{"compound": "Y2Sn3Te6", "space_group": "C2/m", "method": "r2SCAN+rVV10", "shear modulus [GPa]": 23, "Young's modulus [GPa]": 58}
{"compound": "tetragonal AgAlHfSe₄", "space_group": "P4₁22", "system": "(110) facet, slab: large", "method": "the study of adsorption in HSE06+D4 (starting from r2SCAN's structures)", "adsorption energy of CO by HSE06+D4 [eV]": -0.88}
{"compound": "trigonal In₃O₄F", "space_group": "P3̄", "method": "optB86b-vdW", "net moment [μB/atom]": 0.00}
{"compound": "orthorhombic rhodium phosphate", "space_group": "Pnma", "system": "(101) facet", "method": "DFT-r2SCAN", "surface energy [J/m2]": 0.94}